Computed values

According to B3LYP-D4/C-PCM with no outer waters, the monocation [Sn(CH3N5)(OH)(H2O)2]⁺ in water solution (distorted seesaw, singlet, ligand bound by 1 ring N, protonated at ring N; ligand, in any protonation state: 5-aminotetrazolate) has a highest harmonic frequency of 3822 cm⁻¹.